Computed values

Q: What does GGA-PBEsol give for NbPtGe [#11]?
A: The ΘD (elastic) is 323.3 K.

Q: What does GGA-PBEsol give for W3Fe [#166]?
A: The ΘD (elastic) is 358.3 K.

Q: What does WC give for CsNaHgS2 [#119]?
A: The ΘD (elastic) is 173.5 K.

Q: What does GGA-PBEsol give for Mg2SnGeAs4 [I-4]?
A: The ΘD (elastic) is 260.1 K.

Task: estimate the GGA-PBEsol result for CsAgLi2Sn2S4 [#8].
Answer: ΘD (elastic) 114.5 K

Task: estimate the r²SCAN result for B2AsSb [#115].
Answer: ΘD (elastic) 566.8 K

Q: What does GGA-PBEsol give for Ga2SSe2 [#44]?
A: The ΘD (elastic) is 247.6 K.

Task: estimate the GGA-PBEsol result for In2GaAs2Bi [Cm].
Answer: ΘD (elastic) 208.8 K

Task: estimate the HISS result for CdCaTe2 [#123].
Answer: ΘD (elastic) 224.4 K

Task: estimate the GGA-PBEsol result for MgCdHg2S4 [#121].
Answer: ΘD (elastic) 197.7 K

Task: estimate the GGA-PBEsol result for AlTaSe4 [#13].
Answer: ΘD (elastic) 279.2 K

Task: estimate the GGA-PBEsol result for Zn2OS [#122].
Answer: ΘD (elastic) 368.2 K